Relaxed structures from a DFT study of AlH(CH3) adsorbed on Al-terminated γ-TiAl(110) precovered with 7.3 Br per nm²

They can include metastable forms and reference structures, such as a clean host or a free molecule. Learned potentials proposed many of the starting structures, and made any amorphous part.

A slab (Al49Br10CH4Ti36), relaxed in rev-vdW-DF2 with the first 48 atoms held:
100
Lattice="12.1905 0 0 -4.0635 11.2331 0 0 0 27.5" pbc="T T F"
Al 0 1.404 6
Al 4.064 1.404 6
Al 8.127 1.404 6
Al 0 4.212 6
Al 4.064 4.212 6
Al 8.127 4.212 6
Al 0 7.021 6
Al 4.064 7.021 6
Al 8.127 7.021 6
Al 0 9.829 6
Al 4.064 9.829 6
Al 8.127 9.829 6
Ti 2.032 0 7.404
Ti 6.095 0 7.404
Ti 10.159 0 7.404
Ti 2.032 2.808 7.404
Ti 6.095 2.808 7.404
Ti 10.159 2.808 7.404
Ti -2.032 5.617 7.404
Ti 2.032 5.617 7.404
Ti 6.095 5.617 7.404
Ti -2.032 8.425 7.404
Ti 2.032 8.425 7.404
Ti 6.095 8.425 7.404
Al 0 1.404 8.808
Al 4.064 1.404 8.808
Al 8.127 1.404 8.808
Al 0 4.212 8.808
Al 4.064 4.212 8.808
Al 8.127 4.212 8.808
Al 0 7.021 8.808
Al 4.064 7.021 8.808
Al 8.127 7.021 8.808
Al 0 9.829 8.808
Al 4.064 9.829 8.808
Al 8.127 9.829 8.808
Ti 2.032 0 10.212
Ti 6.095 0 10.212
Ti 10.159 0 10.212
Ti 2.032 2.808 10.212
Ti 6.095 2.808 10.212
Ti 10.159 2.808 10.212
Ti -2.032 5.617 10.212
Ti 2.032 5.617 10.212
Ti 6.095 5.617 10.212
Ti -2.032 8.425 10.212
Ti 2.032 8.425 10.212
Ti 6.095 8.425 10.212
Al 4.074 1.392 11.599
Al 8.154 1.372 11.583
Al 4.078 4.241 11.635
Al 8.131 4.245 11.579
Al -0.018 6.975 11.644
Al 8.1 7.057 11.636
Al -0.021 9.822 11.594
Al 4.07 9.776 11.623
Al 8.108 9.869 11.618
Al 0.013 1.403 11.699
Al 0 4.214 11.69
Al 4.079 7.021 11.692
Ti 6.151 2.794 12.861
Ti 1.955 8.348 12.918
Ti -2.064 8.46 12.929
Ti 2.04 11.178 12.91
Ti 2.134 2.821 12.991
Ti 10.108 2.849 12.97
Ti 2.059 5.59 13.052
Ti 6.122 5.625 13.056
Ti 10.095 5.667 13.092
Ti 2.156 0.071 13.173
Ti 6.071 8.468 13.205
Ti 5.966 11.191 13.216
Al 8.237 9.845 14.252
Al 4.361 1.363 14.402
Al 7.988 1.363 14.387
Al -0.269 1.513 14.389
Al 8.068 4.233 14.382
Al 0.061 9.826 14.381
Al 3.727 9.758 14.414
Al 8.032 7.065 14.495
Al 4.768 4.135 14.781
H 9.671 0.332 14.987
Al -1.114 4.182 15.099
Al 4.99 6.911 15.12
Br 2.082 4.004 15.211
Br 2.217 7.179 15.167
Al -1.514 6.996 15.329
Al 6.006 9.807 15.721
Br 1.299 0.549 16
Br 8.232 2.755 16.478
Br 4.654 2.434 16.695
Br -0.39 8.77 16.683
Br 3.522 10.161 16.827
Br 8.751 6.857 16.946
Br -0.623 4.222 17.388
Br 4.975 6.447 17.418
H 7.883 9.708 17.546
C 6.81 9.94 17.512
H 6.659 10.967 17.883
H 6.284 9.246 18.186

A slab (Al49Br10CH4Ti36), relaxed in rev-vdW-DF2 with the first 48 atoms held:
100
Lattice="12.1905 0 0 -4.0635 11.2331 0 0 0 27.5" pbc="T T F"
Al 0 1.404 6
Al 4.064 1.404 6
Al 8.127 1.404 6
Al 0 4.212 6
Al 4.064 4.212 6
Al 8.127 4.212 6
Al 0 7.021 6
Al 4.064 7.021 6
Al 8.127 7.021 6
Al 0 9.829 6
Al 4.064 9.829 6
Al 8.127 9.829 6
Ti 2.032 0 7.404
Ti 6.095 0 7.404
Ti 10.159 0 7.404
Ti 2.032 2.808 7.404
Ti 6.095 2.808 7.404
Ti 10.159 2.808 7.404
Ti -2.032 5.617 7.404
Ti 2.032 5.617 7.404
Ti 6.095 5.617 7.404
Ti -2.032 8.425 7.404
Ti 2.032 8.425 7.404
Ti 6.095 8.425 7.404
Al 0 1.404 8.808
Al 4.064 1.404 8.808
Al 8.127 1.404 8.808
Al 0 4.212 8.808
Al 4.064 4.212 8.808
Al 8.127 4.212 8.808
Al 0 7.021 8.808
Al 4.064 7.021 8.808
Al 8.127 7.021 8.808
Al 0 9.829 8.808
Al 4.064 9.829 8.808
Al 8.127 9.829 8.808
Ti 2.032 0 10.212
Ti 6.095 0 10.212
Ti 10.159 0 10.212
Ti 2.032 2.808 10.212
Ti 6.095 2.808 10.212
Ti 10.159 2.808 10.212
Ti -2.032 5.617 10.212
Ti 2.032 5.617 10.212
Ti 6.095 5.617 10.212
Ti -2.032 8.425 10.212
Ti 2.032 8.425 10.212
Ti 6.095 8.425 10.212
Al 4.06 1.422 11.639
Al 8.147 1.375 11.589
Al 8.133 4.232 11.573
Al 8.115 7.067 11.613
Al -0.009 9.822 11.585
Al 4.069 9.789 11.614
Al 8.111 9.869 11.586
Al 0.006 1.407 11.7
Al 0.018 4.22 11.698
Al 4.064 4.213 11.688
Al -0.004 6.98 11.656
Al 4.074 7.016 11.683
Ti 6.134 2.778 12.929
Ti 1.982 8.377 12.905
Ti -2.057 8.471 12.919
Ti 2.024 11.196 12.944
Ti 10.127 2.857 12.95
Ti 6.163 5.65 12.983
Ti 2.134 0.045 13.058
Ti 2.044 2.807 13.109
Ti 2.073 5.58 13.101
Ti 10.092 5.675 13.074
Ti 6.074 8.479 13.163
Ti 5.973 11.186 13.203
Al 8.221 9.844 14.189
Al 8.044 1.389 14.381
Al -0.402 1.468 14.429
Al 8.088 4.241 14.365
Al 3.764 9.773 14.402
Al 0.095 9.861 14.36
Al 8.035 7.082 14.467
Al 4.694 4.186 14.553
Al 4.989 1.356 14.901
H 9.589 0.274 14.96
Al -1.081 4.196 15.049
Al 5.025 6.922 15.044
Br 2.185 7.25 15.16
Al -1.516 7.008 15.307
Br 2.361 4.12 15.372
Br 1.725 0.967 15.543
Al 6.062 9.746 15.701
Br 8.159 2.782 16.486
Br -0.448 8.82 16.646
Br 8.756 6.817 16.925
Br 3.751 10.048 16.876
Br 4.716 1.401 17.211
H 8.24 9.964 17.182
Br -0.53 4.115 17.319
Br 5.004 6.309 17.309
C 7.15 10.042 17.322
H 6.924 11.055 17.699
H 6.864 9.315 18.098

A slab (Al49Br10CH4Ti36), relaxed in rev-vdW-DF2 with the first 48 atoms held:
100
Lattice="12.1905 0 0 -4.0635 11.2331 0 0 0 27.5" pbc="T T F"
Al 0 1.404 6
Al 4.064 1.404 6
Al 8.127 1.404 6
Al 0 4.212 6
Al 4.064 4.212 6
Al 8.127 4.212 6
Al 0 7.021 6
Al 4.064 7.021 6
Al 8.127 7.021 6
Al 0 9.829 6
Al 4.064 9.829 6
Al 8.127 9.829 6
Ti 2.032 0 7.404
Ti 6.095 0 7.404
Ti 10.159 0 7.404
Ti 2.032 2.808 7.404
Ti 6.095 2.808 7.404
Ti 10.159 2.808 7.404
Ti -2.032 5.617 7.404
Ti 2.032 5.617 7.404
Ti 6.095 5.617 7.404
Ti -2.032 8.425 7.404
Ti 2.032 8.425 7.404
Ti 6.095 8.425 7.404
Al 0 1.404 8.808
Al 4.064 1.404 8.808
Al 8.127 1.404 8.808
Al 0 4.212 8.808
Al 4.064 4.212 8.808
Al 8.127 4.212 8.808
Al 0 7.021 8.808
Al 4.064 7.021 8.808
Al 8.127 7.021 8.808
Al 0 9.829 8.808
Al 4.064 9.829 8.808
Al 8.127 9.829 8.808
Ti 2.032 0 10.212
Ti 6.095 0 10.212
Ti 10.159 0 10.212
Ti 2.032 2.808 10.212
Ti 6.095 2.808 10.212
Ti 10.159 2.808 10.212
Ti -2.032 5.617 10.212
Ti 2.032 5.617 10.212
Ti 6.095 5.617 10.212
Ti -2.032 8.425 10.212
Ti 2.032 8.425 10.212
Ti 6.095 8.425 10.212
Al 8.149 1.333 11.627
Al 0.001 1.431 11.627
Al 4.087 1.411 11.592
Al 8.142 4.209 11.595
Al -0.042 6.954 11.591
Al 8.119 7.017 11.609
Al 4.055 9.805 11.634
Al -0.041 9.855 11.581
Al 8.124 9.857 11.606
Al 0.011 4.224 11.664
Al 4.085 4.257 11.664
Al 4.091 7.065 11.762
Ti 2.083 0.105 12.931
Ti 6.146 2.731 12.89
Ti 1.772 8.35 12.918
Ti -2.094 8.403 12.914
Ti 10.188 2.842 12.971
Ti 2.091 2.87 13.002
Ti 2.045 5.647 13.055
Ti 6.177 5.601 13.05
Ti 10.143 5.648 13.099
Ti 6.083 11.206 13.136
Ti 6.267 8.459 13.21
Ti 1.991 11.114 13.173
Al 3.928 9.364 14.193
Al 4.088 1.371 14.374
Al 8.132 1.389 14.398
Al -0.044 1.5 14.381
Al 8.103 4.208 14.376
Al -0.243 9.814 14.397
Al 8.416 9.906 14.361
Al 8.11 7.022 14.524
Al 4.754 4.154 14.748
H 9.568 0.27 14.884
Al -1.061 4.182 15.118
Br 2.108 4.118 15.219
Al 5.205 6.878 15.15
Br 2.268 7.309 15.182
Al -1.425 7.067 15.295
Al 6.108 9.808 15.621
Br 2.809 10.771 15.935
Br 0.615 0.303 16.512
Br 8.273 2.841 16.504
Br 4.614 2.441 16.644
Br -0.386 8.837 16.753
Br 8.802 6.93 16.951
Br -0.578 4.24 17.404
Br 5.033 6.418 17.433
C 5.852 9.977 17.559
H 5.802 11.043 17.833
H 4.933 9.475 17.89
H 6.701 9.523 18.091

A slab (Al49Br10CH4Ti36), relaxed in rev-vdW-DF2 with the first 48 atoms held:
100
Lattice="12.1905 0 0 -4.0635 11.2331 0 0 0 27.5" pbc="T T F"
Al 0 1.404 6
Al 4.064 1.404 6
Al 8.127 1.404 6
Al 0 4.212 6
Al 4.064 4.212 6
Al 8.127 4.212 6
Al 0 7.021 6
Al 4.064 7.021 6
Al 8.127 7.021 6
Al 0 9.829 6
Al 4.064 9.829 6
Al 8.127 9.829 6
Ti 2.032 0 7.404
Ti 6.095 0 7.404
Ti 10.159 0 7.404
Ti 2.032 2.808 7.404
Ti 6.095 2.808 7.404
Ti 10.159 2.808 7.404
Ti -2.032 5.617 7.404
Ti 2.032 5.617 7.404
Ti 6.095 5.617 7.404
Ti -2.032 8.425 7.404
Ti 2.032 8.425 7.404
Ti 6.095 8.425 7.404
Al 0 1.404 8.808
Al 4.064 1.404 8.808
Al 8.127 1.404 8.808
Al 0 4.212 8.808
Al 4.064 4.212 8.808
Al 8.127 4.212 8.808
Al 0 7.021 8.808
Al 4.064 7.021 8.808
Al 8.127 7.021 8.808
Al 0 9.829 8.808
Al 4.064 9.829 8.808
Al 8.127 9.829 8.808
Ti 2.032 0 10.212
Ti 6.095 0 10.212
Ti 10.159 0 10.212
Ti 2.032 2.808 10.212
Ti 6.095 2.808 10.212
Ti 10.159 2.808 10.212
Ti -2.032 5.617 10.212
Ti 2.032 5.617 10.212
Ti 6.095 5.617 10.212
Ti -2.032 8.425 10.212
Ti 2.032 8.425 10.212
Ti 6.095 8.425 10.212
Al 8.138 1.401 11.566
Al 8.126 4.232 11.558
Al 4.091 6.982 11.583
Al 8.085 7.034 11.553
Al 4.092 9.812 11.576
Al 8.093 9.897 11.606
Al 4.076 1.349 11.738
Al 0.015 1.445 11.701
Al 0.008 4.244 11.711
Al 4.058 4.165 11.666
Al -0.008 7.05 11.681
Al 0.013 9.798 11.781
Ti 6.13 5.582 12.944
Ti 6.091 8.41 12.903
Ti 10.1 0.05 12.976
Ti 6.179 2.794 12.963
Ti 10.095 2.882 12.97
Ti 2.12 5.642 13.048
Ti 9.99 5.75 12.961
Ti 2.059 2.769 13.117
Ti 2.261 8.36 13.086
Ti -2.322 8.473 13.051
Ti -2.076 11.198 13.146
Ti 2.231 11.154 13.055
Al 4.273 6.961 14.336
Al 8.17 1.416 14.444
Al 8.122 4.237 14.402
Al 0.015 7.311 14.355
Al 7.925 7.016 14.452
Al 4.268 9.78 14.512
Al 7.639 9.868 14.498
Al 4.738 1.346 14.578
Al -0.723 4.219 14.728
Al 11.176 1.449 14.937
Al 5.073 4.213 14.951
Br 1.792 4.444 15.25
Al 1.273 9.819 15.151
Br -1.566 9.359 15.318
Br 2.392 1.329 15.4
H 7.877 9.894 16.229
Br -0.848 6.029 16.475
Br 8.087 2.826 16.585
Br 7.67 6.938 17.087
Br 11.598 1.542 17.246
Br 4.649 4.31 17.234
Br 4.814 9.583 17.185
Br 1.229 10.058 17.466
Al 7.146 9.237 17.578
C 7.774 9.706 19.354
H -3.319 9.799 19.355
H 7.348 10.659 19.693
H 7.5 8.921 20.075

A slab (Al49Br10CH4Ti36), relaxed in rev-vdW-DF2 with the first 48 atoms held:
100
Lattice="12.1905 0 0 -4.0635 11.2331 0 0 0 27.5" pbc="T T F"
Al 0 1.404 6
Al 4.064 1.404 6
Al 8.127 1.404 6
Al 0 4.212 6
Al 4.064 4.212 6
Al 8.127 4.212 6
Al 0 7.021 6
Al 4.064 7.021 6
Al 8.127 7.021 6
Al 0 9.829 6
Al 4.064 9.829 6
Al 8.127 9.829 6
Ti 2.032 0 7.404
Ti 6.095 0 7.404
Ti 10.159 0 7.404
Ti 2.032 2.808 7.404
Ti 6.095 2.808 7.404
Ti 10.159 2.808 7.404
Ti -2.032 5.617 7.404
Ti 2.032 5.617 7.404
Ti 6.095 5.617 7.404
Ti -2.032 8.425 7.404
Ti 2.032 8.425 7.404
Ti 6.095 8.425 7.404
Al 0 1.404 8.808
Al 4.064 1.404 8.808
Al 8.127 1.404 8.808
Al 0 4.212 8.808
Al 4.064 4.212 8.808
Al 8.127 4.212 8.808
Al 0 7.021 8.808
Al 4.064 7.021 8.808
Al 8.127 7.021 8.808
Al 0 9.829 8.808
Al 4.064 9.829 8.808
Al 8.127 9.829 8.808
Ti 2.032 0 10.212
Ti 6.095 0 10.212
Ti 10.159 0 10.212
Ti 2.032 2.808 10.212
Ti 6.095 2.808 10.212
Ti 10.159 2.808 10.212
Ti -2.032 5.617 10.212
Ti 2.032 5.617 10.212
Ti 6.095 5.617 10.212
Ti -2.032 8.425 10.212
Ti 2.032 8.425 10.212
Ti 6.095 8.425 10.212
Al 4.054 1.406 11.64
Al 8.137 1.367 11.604
Al 4.075 4.201 11.644
Al 8.128 4.226 11.568
Al 8.109 7.074 11.621
Al -0.001 9.816 11.596
Al 4.069 9.801 11.629
Al 8.111 9.871 11.611
Al -0.01 1.403 11.698
Al 0.004 4.23 11.698
Al 0.017 6.979 11.676
Al 4.075 7.014 11.664
Ti 6.142 5.607 12.938
Ti -2.025 8.449 12.906
Ti 2.037 8.372 12.949
Ti 2.059 2.828 12.972
Ti 6.127 2.777 12.958
Ti 10.099 2.866 12.961
Ti 1.985 11.207 12.952
Ti 2.074 0.037 13.123
Ti 2.128 5.547 13.092
Ti 10.074 5.662 13.07
Ti 6.058 8.472 13.179
Ti 6.045 11.182 13.202
Al 8.245 9.735 14.23
Al 8.065 1.407 14.386
Al 8.07 4.218 14.379
Al 8.001 7.021 14.448
Al 0.085 9.842 14.373
Al 3.807 9.915 14.432
Al -0.387 1.565 14.45
Al 4.87 4.168 14.798
Al 4.772 6.915 14.839
H 10.805 0.119 14.91
Al 5.002 1.347 14.945
Al -1.129 4.211 15.075
Br 2.201 7.126 15.211
Br 2.311 3.878 15.27
Al -1.544 7.01 15.294
Al 6.023 9.443 15.741
Br 1.411 0.582 15.784
Br 8.115 2.784 16.538
Br -0.425 8.748 16.666
Br 8.718 6.776 16.914
Br 3.709 9.883 16.928
Br 5.004 5.53 16.972
Br 4.604 1.31 17.234
Br -0.549 4.17 17.338
H 8.111 9.697 17.354
C 7.018 9.786 17.412
H 6.761 10.803 17.753
H 6.665 9.075 18.175

A slab (Al49Br10CH4Ti36), relaxed in rev-vdW-DF2 with the first 48 atoms held:
100
Lattice="12.1905 0 0 -4.0635 11.2331 0 0 0 27.5" pbc="T T F"
Al 0 1.404 6
Al 4.064 1.404 6
Al 8.127 1.404 6
Al 0 4.212 6
Al 4.064 4.212 6
Al 8.127 4.212 6
Al 0 7.021 6
Al 4.064 7.021 6
Al 8.127 7.021 6
Al 0 9.829 6
Al 4.064 9.829 6
Al 8.127 9.829 6
Ti 2.032 0 7.404
Ti 6.095 0 7.404
Ti 10.159 0 7.404
Ti 2.032 2.808 7.404
Ti 6.095 2.808 7.404
Ti 10.159 2.808 7.404
Ti -2.032 5.617 7.404
Ti 2.032 5.617 7.404
Ti 6.095 5.617 7.404
Ti -2.032 8.425 7.404
Ti 2.032 8.425 7.404
Ti 6.095 8.425 7.404
Al 0 1.404 8.808
Al 4.064 1.404 8.808
Al 8.127 1.404 8.808
Al 0 4.212 8.808
Al 4.064 4.212 8.808
Al 8.127 4.212 8.808
Al 0 7.021 8.808
Al 4.064 7.021 8.808
Al 8.127 7.021 8.808
Al 0 9.829 8.808
Al 4.064 9.829 8.808
Al 8.127 9.829 8.808
Ti 2.032 0 10.212
Ti 6.095 0 10.212
Ti 10.159 0 10.212
Ti 2.032 2.808 10.212
Ti 6.095 2.808 10.212
Ti 10.159 2.808 10.212
Ti -2.032 5.617 10.212
Ti 2.032 5.617 10.212
Ti 6.095 5.617 10.212
Ti -2.032 8.425 10.212
Ti 2.032 8.425 10.212
Ti 6.095 8.425 10.212
Al -0.018 1.457 11.622
Al 4.062 4.199 11.596
Al 8.132 4.185 11.629
Al -0.017 4.254 11.61
Al 4.054 7.022 11.64
Al 8.137 6.983 11.604
Al 4.075 9.817 11.644
Al 8.128 9.843 11.569
Al 4.081 1.363 11.677
Al 8.138 1.397 11.664
Al -0.01 7.019 11.697
Al 0.005 9.847 11.698
Ti 2.039 2.833 12.908
Ti 6.101 2.757 12.949
Ti 6.142 11.222 12.937
Ti 6.048 5.59 12.953
Ti 2.059 8.444 12.973
Ti 6.127 8.393 12.958
Ti -2.09 8.483 12.961
Ti 1.947 0.045 13.072
Ti 2.073 5.652 13.122
Ti 2.129 11.164 13.092
Ti 10.121 2.854 13.178
Ti 10.113 5.565 13.2
Al 0.116 4.118 14.231
Al -0.127 1.403 14.449
Al 4.148 4.225 14.373
Al 7.873 4.301 14.431
Al 8.066 7.023 14.385
Al -0.387 7.186 14.449
Al 8.069 9.834 14.379
Al 8.835 1.296 14.836
Al 4.869 9.784 14.798
H -1.358 5.724 14.9
Al 5.003 6.963 14.947
Al -1.136 9.829 15.081
Br 6.265 1.512 15.21
Al 2.518 1.397 15.295
Br 2.311 9.501 15.269
Al 10.087 3.81 15.742
Br 1.419 6.211 15.778
Br 8.111 8.399 16.539
Br 3.64 3.134 16.667
Br 0.591 1.157 16.915
Br 7.777 4.261 16.928
Br 5.004 11.145 16.972
Br 4.608 6.924 17.236
H -0.01 4.086 17.343
Br -0.551 9.771 17.342
C -1.104 4.163 17.408
H -1.369 5.176 17.754
H 10.747 3.446 18.174

A slab (Al48Br10Ti36), relaxed in rev-vdW-DF2 with the first 48 atoms held:
94
Lattice="12.1905 0 0 -4.0635 11.2331 0 0 0 27.5" pbc="T T F"
Al 0 1.404 6
Al 4.064 1.404 6
Al 8.127 1.404 6
Al 0 4.212 6
Al 4.064 4.212 6
Al 8.127 4.212 6
Al 0 7.021 6
Al 4.064 7.021 6
Al 8.127 7.021 6
Al 0 9.829 6
Al 4.064 9.829 6
Al 8.127 9.829 6
Ti 2.032 0 7.404
Ti 6.095 0 7.404
Ti 10.159 0 7.404
Ti 2.032 2.808 7.404
Ti 6.095 2.808 7.404
Ti 10.159 2.808 7.404
Ti -2.032 5.617 7.404
Ti 2.032 5.617 7.404
Ti 6.095 5.617 7.404
Ti -2.032 8.425 7.404
Ti 2.032 8.425 7.404
Ti 6.095 8.425 7.404
Al 0 1.404 8.808
Al 4.064 1.404 8.808
Al 8.127 1.404 8.808
Al 0 4.212 8.808
Al 4.064 4.212 8.808
Al 8.127 4.212 8.808
Al 0 7.021 8.808
Al 4.064 7.021 8.808
Al 8.127 7.021 8.808
Al 0 9.829 8.808
Al 4.064 9.829 8.808
Al 8.127 9.829 8.808
Ti 2.032 0 10.212
Ti 6.095 0 10.212
Ti 10.159 0 10.212
Ti 2.032 2.808 10.212
Ti 6.095 2.808 10.212
Ti 10.159 2.808 10.212
Ti -2.032 5.617 10.212
Ti 2.032 5.617 10.212
Ti 6.095 5.617 10.212
Ti -2.032 8.425 10.212
Ti 2.032 8.425 10.212
Ti 6.095 8.425 10.212
Al -0.006 1.44 11.609
Al 4.074 1.389 11.633
Al 8.138 1.393 11.565
Al 8.135 4.225 11.585
Al 8.109 7.027 11.6
Al -0.004 9.807 11.65
Al 4.074 9.796 11.612
Al 8.11 9.841 11.588
Al 4.059 4.197 11.661
Al 0.004 4.257 11.692
Al 0.007 7.033 11.709
Al 4.068 6.987 11.667
Ti 10.116 0.014 12.914
Ti 6.194 2.75 12.933
Ti 1.975 0.02 13.017
Ti 2.03 2.792 12.995
Ti 10.151 2.855 12.971
Ti 6.137 5.555 13.029
Ti -2.183 8.446 13.014
Ti 2.092 8.42 13.018
Ti 6.095 8.418 13.018
Ti 2.137 11.186 13.029
Ti 2.06 5.618 13.108
Ti 10.068 5.695 13.066
Al 4.146 1.319 14.36
Al -0.221 1.45 14.398
Al 8.177 1.402 14.391
Al 8.166 4.215 14.431
Al -0.014 9.893 14.361
Al 8.015 9.855 14.397
Al 7.954 7.044 14.476
Al 4.442 9.856 14.649
Al -0.658 4.213 14.776
Al 4.717 7.026 14.783
Br 1.964 3.993 15.241
Al 5.246 4.295 15.173
Br 2.165 7.224 15.26
Al -1.69 6.797 15.545
Br 0.058 0.118 16.517
Br 4.614 2.354 16.639
Br 8.314 2.864 16.57
Br -0.581 8.799 16.585
Br 8.431 7.092 16.974
Br 4.094 9.972 16.971
Br 4.95 5.933 17.081
Br -0.737 5.078 17.153
